First-principles data

| Formula | Space group | System | Theory | Remark | Result |
|---|---|---|---|---|---|
| orthorhombic CaVO3 | Pnma | - | r2SCAN+U | - | largest site-resolved magnetic moment 0.75 μ_B; net magnetization 0.00 T; FM stabilisation energy against the most favourable competing order -35 meV per magnetic atom |
| BaAu2S2 | I41/amd | - | r2SCAN+rVV10 | - | shear modulus of elasticity 11 GPa; elastic modulus 30 GPa |
| olivine-type Mg2GeS4 | - | cobalt at the germanium position (Co_Ge) | r2SCAN, against HSE06's band edges | - | donor ionisation energy (E_C − E_D) 2.74 eV; E_A − E_V 1.30 eV; energy separation between the deepest defect level and the nearest band edge 1.30 eV |
| cadmium orthostannate (Cd2SnO4) | Pbam | neutral cadmium monovacancy (V_Cd) | r²SCAN | - | change in net magnetic moment per vacancy 1.96 μ_B |
| Y7MoNi8Bi8 | F-43m | - | r²SCAN | - | cell volume per atom 22 Å3/atom |
| NaNbN2 | R-3m | - | r²SCAN | - | shear modulus of elasticity 103 GPa; elastic modulus 249 GPa |
| lutetium tritelluride (LuTe3) | Cmcm | - | r2SCAN+rVV10 | - | total magnetic moment per atom 0.0 Bohr magnetons per atom |
| PmAg4Cd | F-43m | - | r²SCAN | - | compression modulus 88 GPa |
| AuCu3-type ScGa3 | - | helium interstitial defect (He_i) | r²SCAN | in a cell of 16 atoms | relaxation volume of one He interstitial 8.8 Å3 |
| PrMg8Zn4 (100) surface | I4/mmm | - | r²SCAN | on the PrMg4 side of (100), next to Pr | dissociation barrier of adsorbed H2 (r2SCAN) 0.38 eV; r²SCAN barrier height E_b for dissociative chemisorption of gaseous H2 0.137 eV; r2SCAN saddle-point energy for H2 dissociation 0.14 eV |
| L12 TiZn3 | Pm-3m | no spin | r²SCAN | - | mass density 6.95 g/cm^3; atomisation energy per atom 2.49 eV/atom; electronic DOS g(E_F) 0.745 per eV per atom |
| ScInS3 (001) surface | P-1 | - | r2SCAN+rVV10 | - | ionization potential 6.8 eV |